Compound, Symmetry, Theory, ρ(300 K) [μΩ cm], experiment
hafnium, P6₃/mmc, DFT (r2SCAN), 53.0, "Hf (hcp, P63/mmc): resistivity = 35.5 μΩ cm"